Simulation summary

Task: estimate the r2SCAN+rVV10 result for AcAs [P63/mmc] (remark: the crystal is unstable).
Answer: energy to give off solid As 3.16 eV per As atom